First-principles data

Au2PbSnO4 (P-3m1); MACE-MPA-0 (machine-learned potential); bulk modulus: 66 GPa
Ga3AlO6 (R3), +2.4% uniaxial strain along [11-20]; DFT-PBEsol; volume: 9.5 A^3/atom
ScCu2InO4 (P-3m1); DFT-PBE; elastic constant C33: 332.7 GPa; elastic constant C44: 19.94 GPa; Hill-averaged Poisson ratio: 0.354; polycrystalline longitudinal sound velocity: 5.852 km/s; isotropic aggregate VS: 2.781 km/s; Debye temperature (elastic): 390.1 K
tungsten triselenide (P4/nmm); DFT-PBEsol; volume: 33.4 A^3/atom
In2MnFeO6 (P-6m2), ε_biax = +3% in the (0001) plane, all other strains zero; DFT-PBEsol; largest local magnetic moment (spin contribution): 3.940 μB; average in-plane normal stress (+ tensile, − compressive): 10.93 GPa
MgSiTa2O8 (P2); DFT-PBEsol; ⟨d⟩ from the Si site to its 6 NNs: 1.811 Å
ScSbSeTe2 (Cm); r²SCAN+rVV10; effective mass of electrons: 0.52 mₑ
lutetium tantalate (Pc); HSE06@PBE; theoretical band gap: 5.66 eV
wurtzite GaP (P63mc), +1% biaxial strain in the (10-10) plane; GFN1-xTB (tight binding); energy relative to the unstrained structure: 1.963 meV atom⁻¹; average in-plane normal stress (+ tensile, − compressive): 1.390 GPa
KCsClI (P4/mmm), at p = 2 GPa; DFT-PBEsol; volume: 40.1 A^3/atom
hexagonal GST; rVV10; cell parameter a: 4.351 Å; unit cell dimension c: 17.35 Å; volumetric mass density: 5.996 g/cm3; average nearest-neighbor distance: 3.046 Å [lab value: a = 4.225, c = 17.239 Å (hexagonal), density 6.35 g/cm³ (trigonal, single crystal, X-ray density)]
Ba3TiO5 (I4/mcm), at p = 8 GPa; DFT-PBEsol (remark: doubtful); hole effective mass mh* harmonically averaged over directions: 1.175 mₑ
Mg3SSeTe (P3m1), -1% uniaxial deformation along [11-20]; HSE06@PBE; theoretical band gap: 2.10 eV
K2AuScCl6 (Fm-3m); DFT-PBE; volume: 28.6 A^3/atom
GdIr2Ga3 (Cmcm); PBE+U; largest local magnetic moment (spin contribution): 6.920 μB
MoHf2C3 (P6_3mc), +3% uniaxial deformation along [11-20]; PET-OMat-S (machine-learned potential); energy relative to the unstrained structure: 3.335 meV atom⁻¹; uniaxial stress σ (positive in tension): 2.284 GPa